First-principles data

r²SCAN+rVV10 gives the band of the O-H stretch of weakly hydrogen-bonded OH bonded to Si (one mode per cell) at the reacting site after the step O-H* + SiMe3Cl → O-SiMe3* + HCl on amorphous SiO2 with a surface OH density of 4.1 nm⁻² (1.5 nm² supercell) (remark: such values missed their lab check in r2SCAN+rVV10; one small patch, and a learned potential made the glass; the product may have lower forms; rough for a hydrogen-bonded group) a Morse estimate of the anharmonic vibrational wave number of 3585 1/cm.
r²SCAN+rVV10 gives the reaction Zn-O + H2O → Zn-OH + H-O of one molecule with one Zn-O bond in amorphous InGaZnO4 (at one 2.05 Å bond picked for a low transition state, with the attacked Zn bonded to 4 O, and the leaving O to 2 Ga and 2 Zn at angles of 99°, 113° and 126° to the bond) (remark: barely checked against measurements; a learned potential made the glass; other bonds change too; probably about 0.2 eV too low, to judge by coupled cluster on molecules; the search is unsure in glasses with a metal) an energy of the activated complex relative to the free gas and the bare glass of -0.04 eV and an energy barrier relative to the most stable pre-reaction complex at the bond of 1.17 eV.